First-principles data

1. NiAs-type palladium antimonide, input structure in space group P63/mmc: SCAN D(E) averaged from about 0.2 eV below to about 0.2 eV above EF 0.443 states/eV per atom, average Fermi velocity 7.935 10⁵ m/s
2. Ruddlesden-Popper strontium orthostannate (space group I4/mmm, tetragonal), (100)-plane biaxial strain: -2%: PET-OMAD-S (machine-learned potential) cell volume per atom 14.3 Å³/atom